1. bilayer of WSSe (Se-W-S from the bottom) on WSSe (S-W-Se from the bottom) in AbA AbA stacking, 8 GPa pressure applied perpendicular to the layers, first letter is the lowest site, anion sites in capitals: optB86b-vdW (remark: not checked against measurements; sensitive to the choice of valence shells) enthalpy relative to AbA BcB stacking 309.28 meV per unit cell, vertical distance between the nearest atomic planes of adjacent layers 3.269 Å